Computed values

With MS0, we obtain for the rhombohedral Hf2Mg3(11-20) surface in #166 (d_slab = 7.9 Å) (remark: doubtful) a density of states N(E) averaged over approximately EF ± 0.2 eV of 0.873 states/eV per atom. Calculations on tetragonal MoCs2OF5 in #107 with HSE06 yield a maximum spin magnetic moment on a single atom of 0.534 μB. With optB86b-vdW, we obtain for the orthorhombic HfB(001) surface in #63 (d_slab = 9.6 Å) a work function of 3.5 eV. With r²SCAN, we obtain for a neutral vacant Hg site (site 1 of 3) in monoclinic ordered Hg0.75Zn0.25Se0.5Te0.5 in #6 (32 atoms per supercell, pure elements as reference) an E_f of 1.2 eV. With TM, we obtain for RbNaTlBi in R3m a hole effective mass (harmonic mean over directions) of 0.399 m₀. With PBEsol, we obtain for Ga3PAs2 in Pm an electron effective mass m* of 0.05 m₀. Calculations on Mo2Se3Te in C2/m with optB88-vdW yield a cell volume per atom of 23 Å³ per atom. Calculations on the tetragonal RuHfPb2O6(100) surface in #87 (d_slab = 11.3 Å) with HSEsol (remark: doubtful: the cell may not be fully relaxed) yield an electron affinity of 4.3 eV. With MS0, we obtain for the cubic Li2NaSb(110) surface in #225 (d_slab = 7.2 Å) an electron affinity of 3.2 eV. With r²SCAN, we obtain for the monoclinic Bi3SbTe2(010) surface in #15 (d_slab = 7.0 Å) a specific surface energy of 0.3 J/m². Calculations on hexagonal SnAuSc in #189 with r2SCAN+D3(BJ)+SOC (remark: doubtful: it includes the strain energy of another functional's geometry) yield a ΔEf of -0.7 eV per atom. With PET-OMat-S (machine-learned potential), we obtain for tetragonal Ni4Ir in #87 an elastic modulus C44 of 136.8 GPa, a Voigt-Reuss-Hill Poisson ratio ν_VRH of 0.306, a longitudinal sound velocity vl (polycrystalline) of 5.362 km/s, a polycrystalline transverse sound velocity of 2.832 km/s and a Debye characteristic temperature from elastic data of 416.6 K. With r²SCAN, we obtain for the tetragonal MoHf4Ge3(101) surface in #140 (d_slab = 4.7 Å) an average nearest-neighbor distance of 2.653 Å, a distance between the top and bottom atomic planes of the slab of 3.266 Å and a shortest nearest-neighbor distance of 2.472 Å. With LAK, we obtain for a neutral vacant Ge site in tetragonal RhCaGeSi2 in #107 (25 atoms per supercell, pure elements as reference) (remark: doubtful: it includes the strain energy of another functional's geometry) an E_f of 1.4 eV. Calculations on triclinic SrTeH2F4 in #2 with r²SCAN yield a cell volume per atom of 22 Å³ per atom. Calculations on orthorhombic Rh5RuMoTa in #38 with PBEsol yield a ΔEf of -0.4 eV per atom. With r²SCAN, we obtain for the perovskite FeNaF3(100) surface (d_slab = 11.3 Å) a specific surface energy of 0.6 J/m². With r2SCAN+D3(BJ)-ATM, we obtain for a neutral La-on-Sr antisite defect in tetragonal InLa2SrN in #123 (30 atoms per supercell) a density of states N(E) averaged over approximately EF ± 0.4 eV of 0.475 states/eV per atom. Calculations on the orthorhombic In2AgNi(010) surface in #44 (d_slab = 10.8 Å) with PBEsol yield a work function of 4.3 eV. With r²SCAN, we obtain for Ru4Cu3O12 in Im-3 a ΔEf of -1.0 eV per atom. With LDA, we obtain for a neutral vacant Ga site in hexagonal Ga2CuTi6 in #189 (27 atoms per supercell, pure elements as reference) (remark: doubtful: it includes the strain energy of another functional's geometry) an E_f of 3.4 eV. Calculations on monoclinic ordered Mg4SnSe2.5S0.5Te2 in #6 with PBEsol yield a hole effective mass (harmonic mean over directions) of 0.549 m₀, a median optical transition energy of 3.715 eV and a formation energy referenced to the R3m phases of Mg4SnS3Te2 and Mg4SnSe3Te2 of 1.265 meV/atom. Calculations on monoclinic Ni4Ti7Sc in #8 (two solute atoms far from each other) with HISS (remark: doubtful: it includes the strain energy of another functional's geometry) yield a pair binding energy (negative = bound) of -0.258 eV. With HSE06, we obtain for orthorhombic NbAsSe in #71 a density of states N(E) averaged over approximately EF ± 0.4 eV of 0.369 states/eV per atom.